Simulation summary

Formula & Symmetry & Case & experiment & Theory & Remark & Result \\
\hline
Sn₃Ge₂Si & P3m1, No. 156 & - & - & MACE-MPA-0 (machine-learned potential) & - & formation energy 0.1 eV/atom \\
FeCoPt2Ni4 & P-4m2 & - & - & DFT (r2SCAN) & - & density of states within about 0.4 eV of the Fermi level 0.837 states/eV per atom; spin polarisation near the Fermi level -65.92 %; largest spin moment on one atom 3.231 μB \\
Cu₂Bi₂TiO₄SeS & Cmcm, No. 63 & - & - & DFT (r2SCAN) & - & calculated band gap 0.3 eV \\
Co₄Pd₃Ni₃ intermetallic & P3m1, No. 156 & +2% [112̄0] uniaxial strain & - & BEEF-vdW & - & density of states within about 0.2 eV of the Fermi level 1.164 states/eV per atom; spin polarisation near the Fermi level -71.90 %; largest spin moment on one atom 1.854 μB \\
silver aluminum diselenide (AgAlSe₂) & Amm2, No. 38 & - & AgAlSe2 (chalcopyrite, I-42d): refractive index 2.47 & r²SCAN+D4 & - & reflectance at 589 nm 22.06 %; refractive index at 589 nm 2.746; extinction coefficient at 589 nm 0.246; refractive index at 193 nm 2.216; extinction coefficient at 193 nm 1.916 \\
tetragonal molybdenum(IV) oxide & - & - & - & DFT (LDA) & doubtful: the cells may differ in a second way, such as a distortion that only some of them made, so their differences needn't come from the stated change & net magnetic moment 0.5 μB/atom \\
monoclinic scandium oxide fluoride & P2₁/c, No. 14 & - & - & DFT (PBEsol) & doubtful & hole mass (harmonic mean over directions) 1.659 m_e \\
scandium vanadium hafnium nitride Sc₃VHf₃N₈ & R3̄m, No. 166 & - & - & DFT (PBEsol) & - & formation energy -1.8 eV/atom \\
Ag2Sb2SeS5 & Cm & at 6 GPa & - & hybrid DFT (HSE06) & - & density of states within about 0.2 eV of the Fermi level 0.369 states/eV per atom \\
In₈Ga₃ intermetallic & C2/m, No. 12 & cell parameters taken from In₈Sn₃ & - & DFT (PBEsol) & doubtful: the k-mesh, or the interpolation on it, may be too coarse & density of states within about 0.4 eV of the Fermi level 0.492 states/eV per atom \\
NiAu₅In₄ intermetallic & C2/m, No. 12 & - & - & DFT (r2SCAN) & - & bulk modulus 96 GPa \\
ordered TiI₂.₅Br₀.₅ & Cm, No. 8 & - & - & r²SCAN+rVV10 & doubtful & hole mass (harmonic mean over directions) 4.199 m_e \\